Calculated properties

TaN (P-62m, no. 189), hydrogen trapped by the nitrogen vacancy
functional: PBEsol on rescaled r2SCAN geometries
remark: not checked against measurements
log10 of the vacancy concentration per host atom required to trap 50% of the H at 100 °C: -11.7
log10 of the vacancy concentration per host atom required to trap 50% of the H at 400 °C: -6.9
log10 of the vacancy concentration per host atom required to trap 50% of the H at 800 °C: -4.7

HfCl4 adsorbed on bare amorphous HfO2, coverage 0.84 per nm², reacted: split into HfCl3 (on Hf and O) and Cl (on Hf), 1 Hf-Cl bond opened
functional: r2SCAN+rVV10
remark: not checked against measurements; one small patch, and a learned potential made the glass; other products may be lower
energy change on reactive adsorption of the gas-phase molecule (negative if exothermic): -3.98 eV

MgAl2O4 (amorphous), reaction Al-O + H2O → Al-OH + H-O of one molecule with one Al-O bond, at one 1.83 Å bond picked for a low transition state, with the attacked Al bonded to 4 O, and the leaving O to 3 Al at angles of 112° and 131° to the bond, with the molecule beside it, before it reacts
functional: r2SCAN+rVV10
remark: a learned potential made the glass; other bonds change too
separation between the Al under attack and the departing O: 3.07 angstrom
distance of the molecule's oxygen atom from the attacked aluminum atom: 2.19 angstrom
separation between the incoming molecule's O and the transferred H: 0.99 angstrom
distance d(O–H) between the leaving and transferred atoms: 2.44 angstrom

TiN(001)/a-Ta2O5/TiN(001) stack, O atom (bonded to 1 Ta at 1.72 Å; 4.0 Å into the amorphous Ta2O5 from the electrode's outer plane) in a stack
functional: r2SCAN
remark: one small model of the interface
net atomic charge of O from Bader analysis of the ground state: -0.98 e

Ge(111)–GeO2 interface, O atom (bonded to 2 Ge at 1.74 Å with an angle of 135°; 5.5 Å into the amorphous GeO2 from the interface) in a stack
functional: PBEsol ΔSCF on HSE06 geometries
remark: atoms' shifts narrowly missed their lab check; one small model of the interface
ΔBE(O 1s) vs. the amorphous GeO2 interior mean: -0.11 eV
initial-state shift ΔE_B of the O 1s level relative to its mean in the interior of the amorphous GeO2: -0.18 eV
final-state contribution to the O 1s core-level shift relative to the mean line inside the amorphous GeO2: 0.07 eV

dissociative electron ionisation of an isolated CH3F molecule into CH3⁺, atomic fluorine and 2 outgoing electrons
functional: PBE0-D3(BJ)//ωB97X-D3(BJ)
0 K thermochemical threshold energy: 14.60 eV

Co (P63/mmc, no. 194), cleavage fracture along a (0001) sheet of H_i defects, 6.37 H per nm² or 1 per 3 primitive cells of the plane, neutral cell, cut between atomic planes 1.98 Å apart
functional: PBEsol
maximum local magnetic moment at a rigid opening of 0.25 Å: 1.64 μB
maximum local magnetic moment at a rigid opening of 0.45 Å: 1.69 μB
maximum local magnetic moment at a rigid opening of 0.52 Å: 1.70 μB
maximum local magnetic moment at a rigid opening of 0.65 Å: 1.72 μB
maximum local magnetic moment at a rigid opening of 0.9 Å: 1.74 μB
maximum local magnetic moment at a rigid opening of 1.4 Å: 1.76 μB

splitting of surface-bound CH3CH2OH into surface-bound CH2CH2OH and one H adatom on Ru(0001) with C6H5C2H5 preadsorbed at an areal density of 1.3 nm⁻², 1.59 nm² cell, PhEt: ethylbenzene
functional: optB88-vdW//rev-vdW-DF2
remark: the same calculation in rev-vdW-DF2 missed its lab check on clean surfaces' barriers; the clean surface's cell may differ in width
ΔE_a,app (covered − clean), with gas-phase reference states: 0.34 eV